DFT results

According to PBEsol ΔSCF on r2SCAN+rVV10 geometries, a surface W atom (bonded to 10 W, and to C and Ru of the adsorbate; 0.1 Å above the adsorbate-free surface's top heavy atom) beside intact adsorbed RuCp2 on bare (110)-oriented tungsten surface (surface concentration Γ = 0.88 nm⁻²) (remark: its lab check passed, but had no case like this; partly dissociated, with a bond stretched by over 18%) has a binding energy of the W 4f7/2 photoemission line (zero at the Fermi level, calibrated using one measured line) of 31.33 eV and a binding energy offset of the tungsten 4f7/2 photoemission peak from the substrate's own peak of -0.06 eV.